Compound  Symmetry  Case  Theory  Result
C11b tungsten silicide  -  -  DFT (r2SCAN)  fraction of daylight transmitted by a 10-nm-thick film 26 %; width of the photon-energy range with hyperbolic dispersion 0.00 eV; average interband dielectric loss factor ε″ over the 800–2500 nm band 2.8
C12H12CdCl2N2  C2/c  -  r2SCAN+rVV10 shifted to the HSE06 gap  refractive index at 589 nm at 22° to the c axis 1.63; refractive index for 589 nm light polarised parallel to the b-axis 1.89; 589 nm refractive index along an indicatrix axis inclined at 38° to a 2.15
Al2IrBa  R-3m  -  DFT (r2SCAN)  formation enthalpy -0.65 eV atom⁻¹
AgTi2  I4/mmm  -  DFT (r2SCAN)  width of the photon-energy range with hyperbolic dispersion 0.00 eV; average interband dielectric loss factor ε″ over the 800–2500 nm band 33
KNa2PuO5  Immm  -  DFT (r2SCAN)  Pu-projected spin moment magnitude from a calculation with spin-orbit coupling 1.00 Bohr magnetons
YRhPdSi2  I-4m2  -  DFT (r2SCAN)  mean Bader atomic volume of yttrium 14.8 Å³; mean Bader atomic volume of rhodium 19.1 Å³; mean Bader atomic volume of palladium 18.4 Å³; mean Bader atomic volume of silicon 15.2 Å³
Bi2In5Mg12  C2/m  -  DFT (r2SCAN)  dNN(Mg–In) 2.97 Å; dNN(Mg–Bi) 3.03 Å
Pd2YGeSi  P4/nmm  -  DFT (r2SCAN)  perceptual lightness L* 77; CIELAB red-green coordinate a* 8; CIELAB b* 11; C* value in CIELAB color space 13
Ta5Sb  Cmmm  -  DFT (r2SCAN)  width of the photon-energy range with hyperbolic dispersion 0.00 eV; average interband dielectric loss factor ε″ over the 800–2500 nm band 40
CuRhTi  I4mm  -  DFT (r2SCAN)  dNN(Ti–Rh) 2.59 Å; dNN(Ti–Cu) 2.63 Å
Ir4VY2Ge3  P-4m2  193Ir Mössbauer effect  DFT (r2SCAN)  average Mössbauer isomer shift (IS) referenced to iridium metal 0.40 mm/s
SnUCl6  P-31c  -  r2SCAN+U  formation enthalpy -1.71 eV atom⁻¹